| Crystal | Symmetry | System | Theory | Remark | Result | experiment |
|---|---|---|---|---|---|---|
| Mg₃Sr₃As₄P₂ | P6̄2m, #189 | - | mTASK | doubtful: the cells may differ in a second way, such as a distortion that only some of them made, so their differences needn't come from the stated change | theoretical band gap E_g 0.17 eV | - |
| LaLuY₂O₆ | Pm, #6 | under uniaxial strain of +0.5% in the [100] direction | PBEsol | without LO-TO splitting | highest-frequency Γ mode without LO–TO splitting 576 cm-1 | - |
| Cd₂Hg₂ZnS₅ | R3m, #160 | (0001) plane strained biaxially by -0.75% | r2SCAN | - | theoretical minimum vertical band gap 0.575 eV | - |
| ZrS₂ | P6₃mc, #186 | - | r²SCAN+D3(BJ) | - | theoretical band gap E_g 1.28 eV | ZrS2 (P-3m1): band gap = 1.68 eV (n-type) |